Calculated properties

ordered Ta0.2Nb0.8C (#166), pressurized to 6 GPa / PBEsol / volume per atom: 10.8 Å³ per atom